compound  symmetry  system  theory  result  lab value
monoclinic GeSiS2Se2  C2, monoclinic  +1% uniaxial strain along [001], other dimensions held  GW (G₀W₀@PBEsol)  calculated band gap 2.78 eV  -
Cs2HfCl6  Fm-3m  +1.5% biaxial strain in the (110) plane  GGA-PBEsol  calculated density 3.875 g cm⁻³; avg. NN distance rNN 2.704 Å; minimum first-shell coordination distance d_min of Hf 2.439 Å; d_max from Hf to its first coordination shell 2.443 Å; εzz (z normal to the (110) plane) -0.929 %  unstrained Cs2HfCl6 (Fm-3m): density 3.9 g/cm³ (single crystal)